Simulation summary

* substitutional N at the O site in amorphous InGaZnO<sub>4</sub> quenched at 3 K/ps, O site, original bond lengths Ga–O 1.85 Å, Zn–O 1.96 Å, In–O 2.16 and 2.38 Å: HISS (remark: a learned potential made the glass; not checked against measurements, and a related check on crystals missed; one site in one model) energy of reaction of ½N<sub>2</sub> with the oxygen vacancy of charge 0 to give a filled site of charge -1 (Fermi level at the bottom of the conduction band, negative if energetically favourable) -0.95 eV, energy of reaction of ½N<sub>2</sub> with the oxygen vacancy of charge +2 to give a filled site of charge -1 (Fermi level at the bottom of the conduction band, negative if energetically favourable) -3.20 eV